Q: What does r2SCAN meta-GGA give for Ca5In4Ga (P4/mmm)?
A: The gallium electric field gradient (Vzz) is 0.92 ×10²¹ V/m², the EFG asymmetry parameter η at the Ga site is 0.00, the absolute value of the nuclear quadrupole coupling constant of gallium is 3.81 MHz and the highest pure quadrupole resonance frequency of gallium is 1.91 MHz.

Q: What does r2SCAN meta-GGA give for tetragonal LiRhP (P4/nmm)?
A: The electronic DOS at the Fermi energy is 0.68 per eV per atom.

Q: What does r2SCAN meta-GGA give for Au6In2Sb (P-3m1)?
A: The wavelength of the dip in R(λ) is 630 nm and the reflectivity at the bottom of the spectral dip is 70 %.

Task: estimate the r2SCAN+rVV10 result for monoclinic TlBeGaBr4 (P21/m).
Answer: thallium electric field gradient (Vzz) 2.80 ×10²¹ V/m², EFG asymmetry parameter η at the Tl site 0.98, beryllium electric field gradient (Vzz) 0.061 ×10²¹ V/m², EFG asymmetry parameter η at the Be site 0.63, absolute value of the nuclear quadrupole coupling constant of beryllium 0.077 MHz and highest pure quadrupole resonance frequency of beryllium 0.041 MHz

Task: estimate the r2SCAN meta-GGA result for tetragonal Pd2AgBi (P4/mmm).
Answer: palladium electric field gradient (Vzz) -1.46 ×10²¹ V/m², EFG asymmetry parameter η at the Pd site 0.00, absolute value of the nuclear quadrupole coupling constant of palladium 23.2 MHz, highest pure quadrupole resonance frequency of palladium 6.97 MHz, silver electric field gradient (Vzz) 3.61 ×10²¹ V/m² and EFG asymmetry parameter η at the Ag site 0.00

Task: estimate the r2SCAN+U+rVV10 result for CsBaFe2Cl8 (C2/m).
Answer: on-site magnetic moment m_Fe 3.72 μB

Task: estimate the r2SCAN meta-GGA result for trigonal BaCePt2As2 (P-3m1).
Answer: ε2 at 0.5 eV excluding the intraband (Drude) term 21, ε2 at 0.75 eV excluding the intraband (Drude) term 18, ε2 at 1 eV excluding the intraband (Drude) term 20, ε2 at 1.25 eV excluding the intraband (Drude) term 18, ε2 at 1.5 eV excluding the intraband (Drude) term 18 and ε2 at 2 eV excluding the intraband (Drude) term 11

Task: estimate the r2SCAN meta-GGA result for rhombohedral CaY2Cu2Al7 (R-3m).
Answer: shear modulus 66.4 GPa, Young's modulus E 159 GPa, lateral contraction ratio ν 0.20, density ρ 3.98 g/cm³, bulk modulus 87.1 GPa and universal anisotropy index A^U 0.03

Task: estimate the HSE06 hybrid DFT result for monoclinic CuAu2F8 (P21/c).
Answer: computed energy band gap 3.80 eV

Q: What does r2SCAN meta-GGA give for PdAuF5 (P-1)?
A: The energy separation to the next valence band of the same spin is 0.56 eV.

Task: estimate the r2SCAN meta-GGA result for monoclinic MgGa5 (Cm).
Answer: average net Bader charge per Mg atom 1.53 e and average net Bader charge per Ga atom -0.31 e

Task: estimate the r2SCAN meta-GGA result for rhombohedral V2PtC (R-3m).
Answer: resistivity–mean free path product along the worst axis 23.4 ×10⁻¹⁶ Ω m²